Computed values

Formula & Space group & Theory & Computed band-gap energy [eV] \\
\hline
HfSnS4 & C2/c & r2SCAN & 1.2 \\